Simulation summary

r2SCAN gives intermetallic Y2Pt2Al (C2/c) a real relative permittivity (n² − k²) at 633 nm of -5.3 and an absorptive part ε_2 of the complex permittivity for 633 nm light of 15.

r2SCAN+rVV10 predicts that C12H16CuN4O4 (P21/c) has a mean Bader basin volume V_Bader of N of 12.2 Å3, a mean Bader basin volume V_Bader of H of 6.3 Å3, a mean Bader basin volume V_Bader of Cu of 9.7 Å3, a mean Bader basin volume V_Bader of C of 9.1 Å3 and a mean Bader basin volume V_Bader of O of 15.7 Å3.

r2SCAN predicts that Sc4NiCu2Ag (R-3m) has a (ρλ)_max (worst transport axis) of 11.5 ×10⁻¹⁶ Ω m².

r2SCAN+rVV10 gives Tl2BaTiS4 (thallium barium titanium sulfide) (Pmn21) a calculated E_gap of 2.03 eV.

r2SCAN predicts that intermetallic PtZn4 (I4/m) has a width of the hyperbolic frequency range of 0.00 eV and a mean imaginary part of the interband dielectric function from 800 to 2500 nm of 43.

r2SCAN+rVV10 predicts that CeCsTeSe (P-3m1) has a main component V_zz of the EFG tensor at Cs of -10.8 ×10²¹ V/m², a η_Q(Cs) of 0.00, a magnitude of the Cs quadrupole coupling constant of 0.898 MHz, a highest Cs NQR frequency of 0.192 MHz, a main component V_zz of the EFG tensor at Te of 2.20 ×10²¹ V/m² and a η_Q(Te) of 0.02.

r2SCAN predicts that Sr2InRhO6 (strontium indium rhodium oxide) (Fm-3m) has an ε_2^inter(0.5 eV) of 1.5, an ε_2^inter(0.75 eV) of 0.19, an ε_2^inter(1 eV) of 0.39, an ε_2^inter(1.25 eV) of 2.8, an ε_2^inter(1.5 eV) of 3.8 and an ε_2^inter(2 eV) of 2.4.

r2SCAN predicts that intermetallic MgTiIrGa (F-43m) has a r²SCAN bandgap excluding SOC of 1.24 eV.

r2SCAN+rVV10 gives W2VSe2S4 (P3m1) a net magnetization of 0.11 μ_B/atom.

HSE06 predicts that WCl3 (tungsten trichloride) (P1) (remark: In HSE06's run a moment on W fell from 1.29 to 0.24 μB. In many like cases that we examined, a state that kept its moment lay lower in HSE06, so this gap may be a higher state's, and far off) has a calculated E_gap of 0.89 eV.

r2SCAN+rVV10 predicts that SnCd2SiAs4 (I-42m) has a D(E_F) of 0.015 per eV per atom.

r2SCAN+U predicts that MnRhTaO6 (manganese rhodium tantalum oxide) (P42nm) has an electron occupation of the 2p subshell per oxygen atom of 4.9 and an O 2p-band center vs. VBM (occupied states) of -4.18 eV.

r2SCAN predicts that K4As2O7 (C2/c) has a volume of 18.3 Å3/atom.

r2SCAN+U predicts that BiCrHfO6 (bismuth chromium hafnium oxide) (P42nm) has a m_e* (∥ ab) of 0.94 m₀ and a c-axis electron effective mass of 1.5 m₀.

r2SCAN+rVV10 shifted to the HSE06 gap predicts that Tl3AgNp2S6 (thallium silver neptunium sulfide) (C2/m) has a static index of refraction (electronic only) of 2.77, an electronic contribution to the dielectric constant of 7.69, a 589 nm refractive index of 3.17, a long-wavelength Δn of 0.019, an optical anisotropy Δn (589 nm) of 0.102 and a direct absorption edge (α = 1 μm⁻¹) of 1.96 eV.

r2SCAN+rVV10 gives NpRb2I2Br4 (C2/m) a formation energy of -1.71 eV/atom.

r2SCAN gives intermetallic Sc2NiAl (Pmm2) a plasma energy of 3.53 eV, a r.m.s. Fermi speed of 4.48 ×10⁵ m/s, a resistivity–mean free path product (ρλ) of 18.3 ×10⁻¹⁶ Ω m², a minimum plasma frequency of 2.16 eV, a maximum plasma energy ħω_p of 4.69 eV and a ρλ product along the best axis of 11.0 ×10⁻¹⁶ Ω m².

r2SCAN+rVV10 predicts that Ce(IO3)4 (P42/n) has a mean Bader basin volume V_Bader of Ce of 15.0 Å3, a mean Bader basin volume V_Bader of I of 16.6 Å3 and a mean Bader basin volume V_Bader of O of 14.4 Å3.

r2SCAN+rVV10 gives K4H3Br (P-3m1) a formation energy of -0.67 eV/atom.

r2SCAN gives Na4TiO4 (sodium orthotitanate) (P-1) an electron occupation of the 3d subshell per titanium atom of 2.2, a Ti 3d-band center vs. VBM (occupied states) of -1.77 eV, an electron occupation of the 2p subshell per oxygen atom of 5.1 and an O 2p-band center vs. VBM (occupied states) of -1.08 eV.

r2SCAN+rVV10 predicts that In2BiTe (indium bismuth telluride) (Cmcm) has a plasma energy of 3.75 eV, a r.m.s. Fermi speed of 8.19 ×10⁵ m/s, a resistivity–mean free path product (ρλ) of 30.6 ×10⁻¹⁶ Ω m², a minimum plasma frequency of 2.56 eV, a maximum plasma energy ħω_p of 5.10 eV and a ρλ product along the best axis of 19.0 ×10⁻¹⁶ Ω m².

r2SCAN shifted to the HSE06 gap predicts that RbBa2RuO5 (Immm) has a n (E ∥ a, λ = 589 nm) of 2.56, a b-axis refractive index at 589 nm of 2.23 and a real part of the refractive index for E ∥ c at 589 nm of 2.35.

r2SCAN with spin–orbit coupling gives C25H20Cl4O8S4Si (I-4) a r²SCAN energy gap with spin-orbit interaction of 3.04 eV.

r2SCAN predicts that ZrNbMo (I4mm) has a real relative permittivity (n² − k²) at 633 nm of 1.3 and an absorptive part ε_2 of the complex permittivity for 633 nm light of 34.